Calculated properties

## FeCoB2 [Pmc21]
MACE-MPA-0 (machine-learned potential) results
atomic volume: 7.7 Å3/atom